Ir(111) slab with a p(2×2) array of O adatoms in threefold fcc positions (¼ monolayer), F atom (bonded to Ir of the surface) of intact adsorbed ClF3, coverage 0.98 × 10¹⁴ cm⁻² / RPBE ΔSCF on r2SCAN+rVV10 geometries (remark: its lab check passed, but had no case like this; partly dissociated, with a bond stretched by over 18%; at best metastable, as a reacted form is lower) / F 1s core-electron binding energy (CEBE) from E_F on a scale anchored to one measured line: 682.64 eV